{"formula": "rhombohedral Ge1 In1 Sb2", "sg": "#166", "xc": "DFT (PBEsol)", "bulk modulus [GPa]": 62}
{"formula": "tetragonal Ge1 V1 Zr1", "sg": "#139", "xc": "hybrid DFT (HSE06)", "calculated band gap [eV]": 0.00}